Within DFT-r2SCAN, an O atom (bonded to 3 In; 3.94 Å from the defect) at an O vacancy (charge +2; the missing O was bonded to 2 In and 2 Zn; nearest metals In at 2.0 Å, Zn at 2.3 Å, Zn at 2.3 Å, In at 3.0 Å and Zn at 3.4 Å) in amorphous multicomponent oxide with In, Ga and Zn cations in a mole ratio of 3:1:1 (remark: such values missed their lab check; a learned potential made the glass; includes a lasting rearrangement of the glass) is found to have a quadrupole coupling C_Q of ¹⁷O of 4.44 MHz and a field-gradient asymmetry η of 0.66.
Within r2SCAN+rVV10, the reaction O-H* + SiMe3(NMe2) → O-SiMe3* + HNMe2 (first ligand exchange) on hydroxylated α-Al2O3(0001), with 5.1 terminal OH and 5.1 bridging OH per nm² (periodic surface cell, 1.37 nm²) (remark: this method missed its lab check on barriers) is found to have an activation barrier (from the adsorbed state) of 0.76 eV, a transition-state energy (relative to the separated reactants) of 0.06 eV and a reverse barrier (from the adsorbed products) of 1.39 eV.
water-induced Si–Si bond scission in the Si(SiH3)2(OH)-SiH3 cluster model of silicon in aqueous solution (1 further explicit water, in pure water, direct path with no adduct) was studied in ωB97M-V/SMD//B3LYP-D4 (remark: this method missed its lab check), where its Gibbs energy of the reactant complex relative to the separated reactants (25 °C) equals 12.6 kJ/mol, its Gibbs energy of the transition state relative to the separated reactants (Si-O forms, Si-Si breaks and H transfer, 25 °C) equals 130.4 kJ/mol and its Gibbs energy of the product complex relative to the separated reactants (25 °C) equals -71.8 kJ/mol.
Within HSE06-D3(BJ)//r2SCAN+rVV10, the reaction O-H* + HfI4 → O-HfI3* + HI on amorphous SiO2 surface bearing 4.1 OH groups per nm² (simulation cell cross-section 1.45 nm²) (remark: not checked against measurements; one patch of a glass that a learned potential made; the slab has a lower form) is found to have a reaction energy (from the separated reactants to the adsorbed products) of -1.08 eV, a reaction energy (from the separated reactants to the separated products) of -0.67 eV and a desorption energy of the gaseous product of 0.41 eV.
Within r2SCAN+rVV10, the Rh_n cluster (n = 4) adsorbed on a 1T-phase PtSe2 monolayer (adsorption only, no surface reaction) (remark: this method missed its lab check; rests on an intact structure that is metastable against reacting with the surface; the flat form isn't level) is found to have an energy of the heaped or upright form less the flat-lying form of -0.38 eV.
AlMe3 adsorbed on AlN(0001), with NH2 on three in four of the top Al atoms and NH3 on the rest (undissociated, 1.00 molecules/nm²) was studied in ωB97M-V//r2SCAN+rVV10 (remark: not checked against measurements; the slab has an unscreened polarization field; counts from the monomer, though the vapour can be largely dimers), where its adsorption energy (negative if bound) equals -1.17 eV.
An interstitial Si atom in WN (Pm-3m) was studied in PBEsol on r2SCAN geometries (remark: not checked against measurements), where its solution energy (against bulk Si) equals -0.70 eV.
Within RPBE//rev-vdW-DF2, the reaction Mo((CH3)3CN)2(N(CH3)2)* → Mo((CH3)3CN)(N(CH3)2)* + (CH3)3CN* on Si-terminated Mo3Si(110) (remark: this method puts whole depositions too far uphill) is found to have a reaction energy (each species adsorbed separately) of -0.49 eV.
the gas-phase dissociation TeH(SiMe3) → TeH + SiMe3 was studied in PBE0-D3(BJ)//ωB97X-D3(BJ) (remark: not checked against measurements), where its bond dissociation energy at 0 K equals 2.89 eV.
Within ωB97M-V//ωB97X-D3(BJ), the gas-phase dissociation AcOtBu⁻ (in loosely held pieces) → CH3C(O)OC(CH3)2 + CH3⁻ (parent molecule: tert-butyl acetate) (remark: not checked against measurements; the ion is at best metastable) is found to have a dissociation energy at 0 K of 3.48 eV.
Within LAK on r2SCAN geometries, an O vacancy holding two H (charge +1; as one H on metal and a hydroxyl; the missing O was bonded to 1 In and 2 Ga; nearest metals Ga at 2.0 Å, Ga at 2.2 Å, In at 2.3 Å, Zn at 2.9 Å and Zn at 3.0 Å) in amorphous InGaZnO4 (remark: not checked against measurements; a learned potential made the glass; it may ionize in a larger cell; this form is never the stable one in HSE06) is found to have a standard deviation of the whole ESR pattern from In, Ga and H hyperfine splittings of 647.4 mT, a standard deviation of the whole ESR pattern from In, Ga and H hyperfine splittings (without the nucleus that adds most) of 38.1 mT and a participation ratio of the spin (as a share of a cell of about 170 atoms) of 0.037.
An O atom (bonded to 2 H, and to Ir of the surface) of intact adsorbed H2O on (2×2)-O_fcc/Ir(111) at θ_O = 0.25 (adsorbed at an areal density of 0.98/nm²) was studied in RPBE ΔSCF on r2SCAN+rVV10 geometries, where its core-level O 1s binding energy (from the Fermi level, calibrated to one measured line) equals 533.48 eV.
Within rev-vdW-DF2, Ta((CH3)3CN)(N(CH3)2)3 adsorbed on Al-terminated Al3Ta(110) precovered with 15.1 H per nm² (cell cross-section 1.86 nm^2) (remark: this method missed its lab check on clean surfaces) is found to have an adsorption energy (negative if bound) of -1.08 eV.
Within rev-vdW-DF2, RuO4 adsorbed on Ru(0001) precovered with 5.9 NH per nm² (1.02 nm² cell) (remark: this method missed its lab check on clean surfaces; an adsorbed state may be short-lived; it may split as it lands; a ligand has nearly left the adsorbed molecule) is found to have a change in adsorption energy from the clean surface (positive if weaker) of 0.63 eV.
Within ωB97M-V//ωB97X-D3(BJ), the dissociative attachment process e + HfF3Cl → Cl + HfF3⁻ in the gas phase (remark: not checked against measurements) is found to have a thermochemical threshold energy at 0 K of 4.09 eV.
Within HSE06 (relaxed in HSE06), V_O defect in amorphous Ga2O3 (averaged over sites) (remark: a learned potential made the glass; not checked against measurements) is found to have a lowest single-hop barrier (charge +2, the vacancy moves) of 0.59 eV.